Simulation summary

Q: What does r²SCAN+D3(BJ) give for the MgV<sub>4</sub>AlC<sub>2</sub>(11-20) surface (P-6m2) (5.8 Å slab)?
A: The density of states within about 0.2 eV of the Fermi level is 0.676 states/eV per atom.

Task: estimate the TASK result for Y2CuTe (Cmcm).
Answer: density of states within about 0.2 eV of the Fermi level 0.458 states/eV per atom

Q: What does r²SCAN+rVV10 give for the W<sub>7</sub>Co<sub>6</sub>(10-11) surface (R-3m) (12.2 Å slab)?
A: The density of states within about 0.2 eV of the Fermi level is 0.937 states/eV per atom.

Task: estimate the BEEF-vdW result for the Mg<sub>2</sub>Pd<sub>3</sub>Sn(10-10) surface (P-3m1) (15.6 Å slab).
Answer: density of states within about 0.2 eV of the Fermi level 0.380 states/eV per atom

Task: estimate the PBEsol result for the Ca<sub>2</sub>CuFeO<sub>3</sub>Se(100) surface (P4/nmm) (7.6 Å slab).
Answer: density of states within about 0.2 eV of the Fermi level 0.274 states/eV per atom, spin polarisation near the Fermi level -57.27 % and largest spin moment on one atom 3.473 μB

Q: What does PBEsol give for the B1 AmP(001) surface (11.3 Å slab) (remark: doubtful)?
A: The density of states within about 0.2 eV of the Fermi level is 1.536 states/eV per atom.

Task: estimate the optPBE-vdW result for a (101) film of Ti2Pd (about 12 Å thick, with Hf for the outermost Ti).
Answer: density of states within about 0.2 eV of the Fermi level 0.892 states/eV per atom

Task: estimate the HSE03+SOC result for the (110) surface of TaW2Mo (Fm-3m) (9.0 Å film) (remark: doubtful).
Answer: density of states within about 0.2 eV of the Fermi level 0.562 states/eV per atom

Q: What does r²SCAN+D3(BJ) give for Hf<sub>5</sub>In (P-62m)?
A: The density of states within about 0.2 eV of the Fermi level is 0.651 states/eV per atom.

Q: What does PBEsol give for Ag<sub>6</sub>Cu (R-3)?
A: The density of states within about 0.2 eV of the Fermi level is 0.265 states/eV per atom, the shear modulus (Hill average) is 30.62 GPa, the Young's modulus (Hill average) is 84.85 GPa, the elastic constant C11 is 178.0 GPa, the elastic constant C12 is 101.8 GPa and the elastic constant C13 is 89.47 GPa.

Q: What does OFR2 give for ZrPS (P4/nmm)?
A: The density of states within about 0.2 eV of the Fermi level is 0.318 states/eV per atom.

Task: estimate the r2SCAN result for the Pd<sub>2</sub>Ni<sub>6</sub>N(111) surface (Fm-3m) (8.4 Å slab).
Answer: density of states within about 0.2 eV of the Fermi level 1.293 states/eV per atom

Task: estimate the r2SCAN result for the FePt<sub>4</sub>Pd<sub>4</sub>(110) surface (I4/mmm) (17.4 Å slab).
Answer: density of states within about 0.2 eV of the Fermi level 0.831 states/eV per atom, spin polarisation near the Fermi level -17.95 % and largest spin moment on one atom 3.581 μB

Q: What does HSE06 give for the TaRuCoZn(110) surface (F-43m) (4.2 Å slab) (remark: doubtful)?
A: The density of states within about 0.2 eV of the Fermi level is 0.531 states/eV per atom.

Task: estimate the r2SCAN result for the (001) surface of Ir2Si (Pnma) (11.5 Å film).
Answer: density of states within about 0.2 eV of the Fermi level 0.590 states/eV per atom

Q: What does optB86b-vdW give for Mg<sub>6</sub>Ir<sub>2</sub>Ag (P-3m1)?
A: The density of states within about 0.2 eV of the Fermi level is 0.430 states/eV per atom.

Q: What does HSE06 give for RhPt<sub>4</sub> (R-3m)?
A: The density of states within about 0.2 eV of the Fermi level is 1.308 states/eV per atom.

Q: What does r2SCAN give for the CaMgIn(100) surface (P4/nmm) (8.9 Å slab)?
A: The density of states within about 0.2 eV of the Fermi level is 0.502 states/eV per atom.

Task: estimate the r²SCAN+rVV10 result for the VW<sub>3</sub>Cr<sub>4</sub>(110) surface (P4/mmm) (8.4 Å slab).
Answer: density of states within about 0.2 eV of the Fermi level 0.840 states/eV per atom

Task: estimate the r²SCAN+rVV10 result for a 2D sheet of Mn<sub>2</sub>Ga<sub>2</sub>Se<sub>5</sub> (P-3m1) (N = 2 layers) (remark: not the ground state).
Answer: density of states within about 0.2 eV of the Fermi level 0.058 states/eV per atom and largest spin moment on one atom 4.524 μB

Task: estimate the r²SCAN+D3(BJ) result for the Hf<sub>5</sub>Bi<sub>4</sub>(001) surface (I4/m) (5.7 Å slab).
Answer: density of states within about 0.2 eV of the Fermi level 0.913 states/eV per atom

Task: estimate the LDA result for a (11-20)-oriented film of Pd<sub>2</sub>AsTe (≈8 Å thick, Te → S substitution at the outermost Te sites) (remark: doubtful).
Answer: density of states within about 0.2 eV of the Fermi level 0.467 states/eV per atom

Task: estimate the BEEF-vdW result for the (100) surface of MgPdAu6 (I4/mmm) (10.0 Å film) (remark: doubtful).
Answer: density of states within about 0.2 eV of the Fermi level 0.334 states/eV per atom

Task: estimate the r2SCAN result for a (010) film of ScZrZn3 (about 13 Å thick (on the ordered crystal's own axes)).
Answer: density of states within about 0.2 eV of the Fermi level 0.741 states/eV per atom